Simulation summary

r2SCAN meta-GGA predicts that Mg5ZnIn (P4/mmm) has a states at the Fermi level of 0.37 per eV per atom.

r2SCAN meta-GGA predicts that Ga3Co8Fe4Ge (R-3m) has a states at the Fermi level of 0.26 per eV per atom.

r2SCAN+rVV10 predicts that ordered La3IrTe1.5Se0.5 (C2/m) has a states at the Fermi level of 0.48 per eV per atom.

r2SCAN+rVV10 predicts that Fr8I3Br4 (C2/m) has a states at the Fermi level of 0.089 per eV per atom.

r2SCAN meta-GGA predicts that Ti2WCu (Fm-3m) has a states at the Fermi level of 0.72 per eV per atom.

r2SCAN meta-GGA gives Pd9PtAg2 (P4/mmm) a states at the Fermi level of 1.14 per eV per atom.

r2SCAN meta-GGA gives Pt3PdMg (P21/m) a states at the Fermi level of 0.83 per eV per atom.

r2SCAN meta-GGA gives Mn3Pd3Pt2 (Cmmm) a states at the Fermi level of 0.43 per eV per atom.

r2SCAN+rVV10 gives BaSrIrSi (R3m) a states at the Fermi level of 0.89 per eV per atom.

r2SCAN meta-GGA predicts that Sn2NpLi3S6 (C2/m) has a states at the Fermi level of 0.31 per eV per atom.

r2SCAN meta-GGA predicts that PtNi5Sc6 (Cmmm) has a states at the Fermi level of 0.64 per eV per atom.

r2SCAN meta-GGA predicts that Ba3TaO6 (C2/m) has a states at the Fermi level of 0.47 per eV per atom.

r2SCAN meta-GGA predicts that CoMg3Sc3 (Fd-3m) has a states at the Fermi level of 0.97 per eV per atom.

r2SCAN meta-GGA gives Cu2Sr3Ge3 (Cmcm) a states at the Fermi level of 0.55 per eV per atom.

r2SCAN meta-GGA predicts that CuRu4Ti5 (P4/mmm) has a states at the Fermi level of 0.53 per eV per atom.

r2SCAN meta-GGA gives ZnNi3Y4 (Pmm2) a states at the Fermi level of 0.68 per eV per atom.

r2SCAN meta-GGA gives Ta3BC2 (I4/mmm) a states at the Fermi level of 0.30 per eV per atom.

r2SCAN meta-GGA predicts that Al4ZnFe15 (P4/mmm) has a states at the Fermi level of 0.42 per eV per atom.

r2SCAN meta-GGA gives GaCu6Mn (P-6m2) a states at the Fermi level of 0.29 per eV per atom.

r2SCAN meta-GGA gives Al5Rh3La2 (Ibam) a states at the Fermi level of 0.54 per eV per atom.

r2SCAN meta-GGA gives Ga3Ir (Imm2) a states at the Fermi level of 0.11 per eV per atom.

r2SCAN meta-GGA gives Zr4YN6 (Cmcm) a states at the Fermi level of 0.11 per eV per atom.

r2SCAN meta-GGA gives PdIrYSi2 (I-4m2) a states at the Fermi level of 0.47 per eV per atom.

r2SCAN meta-GGA predicts that Rh6Cr5Ge (Immm) has a states at the Fermi level of 0.74 per eV per atom.